Computed values

With HSE06, we obtain for the point defect Pd_Al in Al6Ge5 in R-3c, rhombohedral (substitution level 1/24) (remark: doubtful: it includes the strain energy of another functional's geometry) an energy of substitution of 0.32 eV.
With PBEsol, we obtain for the point defect Sc_Ti in TiRhCu4 in F-43m, cubic (substitution level 1/4) an energy of substitution of -0.50 eV.
With r²SCAN, we obtain for As substituting for Se in Sb2Se2Te in R-3m (1 in 14) (remark: doubtful: it includes the strain energy of another functional's geometry) an energy of substitution of 0.90 eV.
Calculations on the point defect Sn_As (site 3 of 6) in In2GaAs3 in Pm, monoclinic (substitution level 1/12) with LDA (remark: doubtful: it includes the strain energy of another functional's geometry) yield an energy of substitution of 1.29 eV.